First-principles data

Task: estimate the HSE06 hybrid DFT result for Al replacing C (Al_C) (site 1 of 3) in GeSi12C3 [No. 8] (1 in 6).
Answer: density of states within about 0.4 eV of the Fermi level 0.089 states/eV per atom

Q: What does r2SCAN meta-GGA give for Mg5CdSSe5 [No. 157]?
A: The volume is 26.0 Å³ per atom.